Calculated properties

CsY₂TlSe₄ [No. 187], +1% uniaxial strain along [0001] by PBEsol => calculated VBM–CBM gap 1.39 eV